DFT results

According to r²SCAN, Rh2VSn (I4/mmm) has a centroid of the Rh-projected phonon DOS of 144 cm⁻¹, a centroid of the V-projected phonon DOS of 203 cm⁻¹ and a centroid of the Sn-projected phonon DOS of 153 cm⁻¹. According to r²SCAN, Al2CTe (I-42d) has a centroid of the Al-projected phonon DOS of 309 cm⁻¹, a centroid of the C-projected phonon DOS of 582 cm⁻¹ and a centroid of the Te-projected phonon DOS of 124 cm⁻¹. According to r²SCAN, L12 titanium trialuminide has a centroid of the Ti-projected phonon DOS of 222 cm⁻¹ and a centroid of the Al-projected phonon DOS of 273 cm⁻¹. At the r²SCAN level, Ba5Ru2O11 (C2/c) shows a centroid of the Ba-projected phonon DOS of 100 cm⁻¹, a centroid of the Ru-projected phonon DOS of 256 cm⁻¹ and a centroid of the O-projected phonon DOS of 367 cm⁻¹. According to r2SCAN+rVV10, Mg2TeS (R3m) has a centroid of the Mg-projected phonon DOS of 241 cm⁻¹, a centroid of the Te-projected phonon DOS of 100 cm⁻¹ and a centroid of the S-projected phonon DOS of 216 cm⁻¹. According to r2SCAN+rVV10, Sr2SiTe2S2 (P2_1/m) has a centroid of the Sr-projected phonon DOS of 98 cm⁻¹, a centroid of the Si-projected phonon DOS of 361 cm⁻¹, a centroid of the Te-projected phonon DOS of 88 cm⁻¹ and a centroid of the S-projected phonon DOS of 237 cm⁻¹. At the r2SCAN+rVV10 level, BaAu2GeSe4 (I222) shows a centroid of the Ba-projected phonon DOS of 67 cm⁻¹, a centroid of the Au-projected phonon DOS of 73 cm⁻¹, a centroid of the Ge-projected phonon DOS of 199 cm⁻¹ and a centroid of the Se-projected phonon DOS of 147 cm⁻¹. At the r2SCAN+rVV10 level, Rb2Si2S5 (C2/c) shows a centroid of the Rb-projected phonon DOS of 70 cm⁻¹, a centroid of the Si-projected phonon DOS of 396 cm⁻¹ and a centroid of the S-projected phonon DOS of 243 cm⁻¹. At the r²SCAN level, MgGeP2O8 (C2/m) shows a centroid of the Mg-projected phonon DOS of 280 cm⁻¹, a centroid of the Ge-projected phonon DOS of 279 cm⁻¹, a centroid of the P-projected phonon DOS of 656 cm⁻¹ and a centroid of the O-projected phonon DOS of 548 cm⁻¹. According to r2SCAN+rVV10, MgSrBaSe3 (Pnma) has a centroid of the Ba-projected phonon DOS of 88 cm⁻¹, a centroid of the Sr-projected phonon DOS of 102 cm⁻¹, a centroid of the Mg-projected phonon DOS of 265 cm⁻¹ and a centroid of the Se-projected phonon DOS of 123 cm⁻¹. According to r2SCAN+rVV10, SnCdAsP (Cc) has a centroid of the Cd-projected phonon DOS of 99 cm⁻¹, a centroid of the Sn-projected phonon DOS of 135 cm⁻¹, a centroid of the As-projected phonon DOS of 171 cm⁻¹ and a centroid of the P-projected phonon DOS of 282 cm⁻¹. According to r2SCAN+rVV10, Pd2Se3 (Cmcm) has a centroid of the Pd-projected phonon DOS of 145 cm⁻¹ and a centroid of the Se-projected phonon DOS of 160 cm⁻¹. At the r2SCAN+U level, FeMg6O8 (Fm-3m) shows a centroid of the Mg-projected phonon DOS of 345 cm⁻¹, a centroid of the Fe-projected phonon DOS of 368 cm⁻¹ and a centroid of the O-projected phonon DOS of 463 cm⁻¹. According to r2SCAN+rVV10, AuCu2F8 (P-1) has a mean phonon frequency of 277 cm⁻¹, a Debye temperature from the first moment of the phonon density of states of 532 K, a widest gap in the phonon density of states of 21 cm⁻¹, a ZPVE of 51.5 meV atom⁻¹ and a c_V(298 K) of 0.484 J/g·K. According to r2SCAN+rVV10, RbHoS2 (R-3m) has a centroid of the Rb-projected phonon DOS of 86 cm⁻¹, a centroid of the Ho-projected phonon DOS of 107 cm⁻¹ and a centroid of the S-projected phonon DOS of 225 cm⁻¹. At the r²SCAN level, BaZnCO3F2 (P6_3/m) shows a centroid of the Ba-projected phonon DOS of 92 cm⁻¹, a centroid of the Zn-projected phonon DOS of 189 cm⁻¹, a centroid of the C-projected phonon DOS of 1022 cm⁻¹, a centroid of the O-projected phonon DOS of 529 cm⁻¹ and a centroid of the F-projected phonon DOS of 234 cm⁻¹. According to r2SCAN+U, Cr2Zn2O7 (C2/c) has a centroid of the Zn-projected phonon DOS of 170 cm⁻¹, a centroid of the Cr-projected phonon DOS of 382 cm⁻¹ and a centroid of the O-projected phonon DOS of 408 cm⁻¹. At the r2SCAN+rVV10 level, MnTb7Br12 (R-3) shows a mean phonon frequency of 108 cm⁻¹, a Debye temperature from the first moment of the phonon density of states of 207 K, a widest gap in the phonon density of states of 37 cm⁻¹, a ZPVE of 20.0 meV atom⁻¹ and a c_V(298 K) of 0.228 J/g·K. According to r2SCAN+U, MnP2O6 (C2/c) has a centroid of the Mn-projected phonon DOS of 191 cm⁻¹, a centroid of the P-projected phonon DOS of 640 cm⁻¹ and a centroid of the O-projected phonon DOS of 522 cm⁻¹. At the r²SCAN level, Li2Cu2O9S2 (P4_2) shows a centroid of the Li-projected phonon DOS of 353 cm⁻¹, a centroid of the Cu-projected phonon DOS of 205 cm⁻¹, a centroid of the S-projected phonon DOS of 684 cm⁻¹ and a centroid of the O-projected phonon DOS of 506 cm⁻¹. At the r²SCAN level, Ga2Mn3Tb3Si (P-62m) shows a centroid of the Tb-projected phonon DOS of 101 cm⁻¹, a centroid of the Mn-projected phonon DOS of 151 cm⁻¹, a centroid of the Ga-projected phonon DOS of 152 cm⁻¹ and a centroid of the Si-projected phonon DOS of 246 cm⁻¹. According to r2SCAN+rVV10, C8H8CoN4O2S2 (P2_1/c) has a centroid of the Co-projected phonon DOS of 177 cm⁻¹, a centroid of the C-projected phonon DOS of 825 cm⁻¹, a centroid of the O-projected phonon DOS of 482 cm⁻¹, a centroid of the N-projected phonon DOS of 721 cm⁻¹, a centroid of the H-projected phonon DOS of 1627 cm⁻¹ and a centroid of the S-projected phonon DOS of 234 cm⁻¹. At the r²SCAN level, Ca3Na2Si3O10 (C2/c) shows a centroid of the Na-projected phonon DOS of 199 cm⁻¹, a centroid of the Ca-projected phonon DOS of 227 cm⁻¹, a centroid of the Si-projected phonon DOS of 584 cm⁻¹ and a centroid of the O-projected phonon DOS of 479 cm⁻¹. At the r²SCAN level, Cu2Ca3O4Cl2 (I4/mmm) shows a centroid of the Ca-projected phonon DOS of 194 cm⁻¹, a centroid of the Cu-projected phonon DOS of 229 cm⁻¹, a centroid of the O-projected phonon DOS of 377 cm⁻¹ and a centroid of the Cl-projected phonon DOS of 155 cm⁻¹.